Ge (Fd-3m) with V on 3.12% of the Ge sites (1.4×10²¹ cm⁻³), periodic array of neutral dopants, at the undoped r2SCAN lattice, conduction band edge taken at L by DFT-r2SCAN (remark: the same calculation in HSE06 missed its lab check) -> change from spin-orbit coupling in the optical effective mass (undoped host with as many holes in rigid bands) 9 %
monoclinic HfO2 (P21/c), N on O's site next to Ta on Hf's site, charge +1, spin 1/2, on the O site with 3 Hf at a mean 2.08 Å, about C1 symmetry, nucleus: Ta with 6 O at 1.94 to 2.17 Å and 1 N at 2.02 Å, part of the defect, 2.02 Å from the atom with the most spin by DD-PBE0 on HSE06 geometries (remark: this charge is never the stable one) -> net spin on the atom (in its Voronoi cell) -0.013 electrons
lone Ti adatom at a B-type step edge on the Ti(0001) surface by RPBE (remark: the same calculation in r2SCAN+rVV10 missed its lab check on metal adatoms; functionals disagree on its spin) -> adsorption energy at the step's foot, from the free atom (negative if bound) -4.656 eV
clean (010) surface of β-Ga₂O₃, surface Ga atom (bonded to 3 O, and to Zn of the adsorbate; 0.1 Å below the adsorbate-free surface's top heavy atom) beside reacted ZnEt2 (split into C2H5Zn (on Ga and O) and C2H5 (on Ga)), adsorbate coverage of 0.73 per nm² by PBEsol ΔSCF on r2SCAN+rVV10 geometries (remark: its lab check passed, but had no case like this; the surface is metastable, as it has a lower form; its calibration, in a metal, may not carry over; other products may be lower) -> core-level Ga 2p3/2 binding energy (from the vacuum level of the adsorbate-free surface, calibrated to one measured line) 1123.08 eV
BaZrO₃ perovskite with 2 In on Zr sites and 1 oxygen vacancy per 8 f.u., most favourable arrangement found, vanishing stress tensor, Pmm2, pseudocubic setting with a ≤ b ≤ c by PBEsol on r2SCAN+rVV10 geometries (remark: this method missed its lab check; its symmetry isn't settled) -> optical permittivity along a 4.90, optical permittivity along b 4.91, optical permittivity along c 4.73
alpha-quartz SiO2 (P3221), Ge on Si's site next to interstitial Na, net spin 1 μB at charge 0 and 0 μB at charge -1, in a metastable form at charge 0 by DD-r2SCAN (remark: it has rearranged away from the named sites; one charge is never the lowest (negative U); such barriers missed their lab check, and real ones can be far lower) -> classical capture barrier from the configuration-coordinate curves (electron capture at charge 0) 1.67 eV, Marcus capture barrier (electron capture at charge 0) 1.79 eV
cubic diamond (C), substitutional Mg atom paired with a substitutional Sn atom, charge -1, spin 1/2, about C1 symmetry, nucleus: C with 4 C at 1.45 to 1.55 Å, 4.37 Å from the atom with the most spin by PBEsol on HSE06 geometries -> isotropic ¹³C hyperfine coupling a 19.6 MHz, axial ¹³C hyperfine coupling b (A∥ = a + 2b) 1.18 MHz, net spin on the atom (in its Voronoi cell) 0.015 electrons
GaP, Nb on the Ga site, M_tot = 2 μ_B at q = 0, M_tot = 1 μ_B at q = -1 by DFT-HSE06 (remark: the spin is unsure; such energies were too low in their lab check) -> vertical photoionization energy (electron release from charge -1) 0.19 eV, vertical emission energy if radiative (hole capture at charge -1) 2.06 eV, vertical photoionization energy (hole release from charge 0) 2.23 eV